Computed values

WC predicts that a neutral interstitial H atom in ordered KTa0.5Nb0.5O3 (P4/mmm) (vs. pure elements, 30 atoms/cell) (remark: doubtful: it includes the strain energy of another functional's geometry) has an E_f of 0.3 eV.

MACE-MPA-0 (machine-learned potential) predicts that a neutral N vacancy (site 3 of 8) in GeSi5N8 (Pm) (28-atom cell, from the pure elements) has an E_f of 3.7 eV.

r²SCAN gives a neutral Mo-on-Zr antisite in C15 ZrMo2 (Fd-3m) (24-atom cell, Mo-rich) an E_f of 1.3 eV.

GGA-PBE predicts that a neutral Ga-on-In antisite defect in ordered In0.5Ga0.5As0.5Sb0.5 (R3m) (vs. pure elements, 28 atoms/cell) has an E_f of 0.0 eV.

LDA predicts that a neutral Co vacancy (next to 11 Al and 1 Co) in Co3Al8 (C2/m) (33-atom cell, Co-rich) has an E_f of 2.1 eV.

PET-OMAD-S (machine-learned potential) gives a neutral Ga-on-Se antisite defect (3-fold site) in Ga1 Se8 Ta4 (F-43m) (vs. pure elements, 26 atoms/cell) an E_f of 2.6 eV.

PW91 gives a neutral P vacancy (site 1 of 6) in InGaP2 (P3m1) (36-atom cell, from the pure elements) (remark: doubtful: it includes the strain energy of another functional's geometry) an E_f of 2.2 eV.

optB88-vdW predicts that the neutral Si vacancy (next to 4 Hf and 2 Ta) in Hf1 Si2 Ta1 (P4/mmm) (vs. pure elements, 32 atoms/cell) (remark: doubtful: it includes the strain energy of another functional's geometry) has an E_f of 1.7 eV.